Calculated properties

* AlCuSe4Si in I-4: DFT-PBE min. optical phonon freq. at Γ (imag. as negative) 72.65 cm^-1, average ε∞ 7.962
* L12 Pt3Zn in Pm-3m: DFT-PBEsol min. optical phonon freq. at Γ (imag. as negative) 111.5 cm^-1
* Cd2Te3Zn in Imm2, -0.75% [001] uniaxial strain: MACE-MPA-0 (machine-learned potential) min. optical phonon freq. at Γ (imag. as negative) 36.24 cm^-1
* B6La in Pm-3m: PET-MAD-S 1.6 (machine-learned potential) min. optical phonon freq. at Γ (imag. as negative) 128.6 cm^-1
* HfSSe in P3m1: rVV10 min. optical phonon freq. at Γ (imag. as negative) 98.52 cm^-1
* Cd3S2Te in P3m1: DFT-PBE min. optical phonon freq. at Γ (imag. as negative) 23.85 cm^-1
* ordered Mo0.5W0.5S2, two-dimensional (2D) nanosheet: PET-MAD-S 1.6+D3(BJ) (machine-learned potential) min. optical phonon freq. at Γ (imag. as negative) 144.1 cm^-1
* CHfN2Zr2 in P-3m1: PET-OMat-S (machine-learned potential) min. optical phonon freq. at Γ (imag. as negative) 101.2 cm^-1
* Al2AsN in P4/mmm, -3% [100] uniaxial strain: DFT (LDA) min. optical phonon freq. at Γ (imag. as negative) -334.0 cm^-1
* CoCuMo2 in P4/mmm: SevenNet-0 (machine-learned potential) min. optical phonon freq. at Γ (imag. as negative) 111.1 cm^-1
* S2Zr, two-dimensional (2D) nanosheet: DFT-PBE min. optical phonon freq. at Γ (imag. as negative) 142.6 cm^-1
* AsGaIn2Sb2 in Imm2, +3.6% (010) biaxial strain, out-of-plane dimension fixed: PET-OMat-S (machine-learned potential) min. optical phonon freq. at Γ (imag. as negative) 45.84 cm^-1
* WSSe, sheet: DFT-PBE min. optical phonon freq. at Γ (imag. as negative) 197.8 cm^-1
* AlIn2LuO6 in R3: SevenNet-l3i5 (machine-learned potential) min. optical phonon freq. at Γ (imag. as negative) 127.4 cm^-1
* GeO2Pb in P4mm: rev-vdW-DF2 min. optical phonon freq. at Γ (imag. as negative) 47.68 cm^-1
* LaO3Y in P3m1, +1.2% [1-100] uniaxial strain: DFT-PBE min. optical phonon freq. at Γ (imag. as negative) 111.6 cm^-1, average ε∞ 4.604, n∞ (orientational average) 2.146
* Cl2CuF2Sc in P4mm: DFT (LDA) (remark: doubtful) min. optical phonon freq. at Γ (imag. as negative) 38.76 cm^-1
* ClFK2 in P4/mmm: DFT-PBE min. optical phonon freq. at Γ (imag. as negative) -73.89 cm^-1, average ε∞ 2.108, n∞ (orientational average) 1.452, birefringence Δn (ne − no) -0.010
* Ba3SrTe4 in Pm-3m, +2% uniaxial strain along [110]: DFT (r2SCAN) min. optical phonon freq. at Γ (imag. as negative) 43.06 cm^-1, average ε∞ 5.295, n∞ (orientational average) 2.301
* LiRh in P-6m2: PBE+rVV10L min. optical phonon freq. at Γ (imag. as negative) 179.5 cm^-1
* AlNbRu2 in P4/mmm, +4.5% shear, axes [110] and [001]: PET-OMAD-S (machine-learned potential) min. optical phonon freq. at Γ (imag. as negative) 161.8 cm^-1
* ordered AlP0.5As0.5 in Pmn21: DFT (LDA) min. optical phonon freq. at Γ (imag. as negative) 90.41 cm^-1
* GaP in P63mc, using the GaAs cell parameters: PET-OMat-S+D3(BJ) (machine-learned potential) min. optical phonon freq. at Γ (imag. as negative) 81.10 cm^-1
* ordered In0.5Al0.5N in R-3m: PET-OMat-S (machine-learned potential) min. optical phonon freq. at Γ (imag. as negative) 175.1 cm^-1